{"compound": "CsRbNiCl₅", "space_group": "Imm2, no. 44", "method": "HSE06", "remark": "doubtful: it includes the strain energy of another functional's geometry", "Cs₂NiCl₅–Rb₂NiCl₅ mixing energy (I4mm endmembers as reference) [meV/atom]": 2.955}